First-principles data

Crystal & Case & Theory & Remark & Initial-state Zn 1s binding-energy shift (relative to its element's mean in the defect-free film) [eV] & Initial-state Zn 1s binding-energy shift (relative to the same atom without the defect) [eV] \\
\hline
reduced-density amorphous InGaZnO$_4$ (ρ = 5.24 g cm⁻³) & Zn atom (bonded to 4 O; 3.42 Å from the defect) at an O vacancy (charge +2; the missing O was bonded to 1 In, 1 Ga and 1 Zn; nearest metals Zn at 2.2 Å, Ga at 3.0 Å, Zn at 3.4 Å, In at 3.4 Å and Zn at 3.4 Å) & DFT (r2SCAN) & not checked against measurements; a learned potential made the glass; the structure isn't a minimum in HSE06; includes a lasting rearrangement of the glass; without the cell's charged background, about 0.2 eV higher per unit of positive charge; with the core hole its sign may differ & 0.39 & 0.32 \\
amorphous 1:1:4 indium-gallium-zinc oxide & Zn atom (bonded to 4 O; 3.73 Å from the defect) at an O vacancy holding one H (charge -1; as H on metal; the missing O was bonded to 4 Zn; nearest metals Zn at 1.5 Å, Zn at 1.7 Å, In at 2.1 Å, Zn at 2.7 Å and Zn at 3.3 Å) & DFT (r2SCAN) & not checked against measurements; a learned potential made the glass; it may ionize in a larger cell; metals trap two of the electrons, and in HSE06 such forms are almost never as stable as charge +1; without the cell's charged background, about 0.2 eV higher per unit of positive charge; with the core hole its sign may differ & -0.08 & 0.12 \\
amorphous In-Ga-Zn oxide (In:Ga:Zn = 1:3:6) & Zn atom (bonded to 5 O; 3.93 Å from the defect) at an O vacancy (charge 0; the missing O was bonded to 2 Ga and 2 Zn; nearest metals Ga at 1.4 Å, Ga at 1.6 Å, Zn at 2.1 Å, Zn at 2.5 Å and Zn at 3.3 Å) & DFT (r2SCAN) & not checked against measurements; a learned potential made the glass; with the core hole its sign may differ & -0.71 & -0.14 \\
amorphous In-Zn-O with In:Zn = 2:1 & Zn atom (bonded to 4 O; 3.75 Å from the defect) at an O vacancy holding one H (charge +1; as H on metal; the missing O was bonded to 3 In and 1 Zn; nearest metals Zn at 2.2 Å, In at 2.2 Å, In at 2.3 Å, In at 2.3 Å and Zn at 3.4 Å) & DFT (r2SCAN) & not checked against measurements; a learned potential made the glass; without the cell's charged background, about 0.2 eV higher per unit of positive charge; with the core hole its sign may differ & -0.23 & -0.10 \\